Computed values

compound, symmetry, theory, a-axis length [angstrom], measured
zinc-blende GaN, F-43m, vdW-DF2, 4.638, "a = 4.52 Å (3C, 298 K)"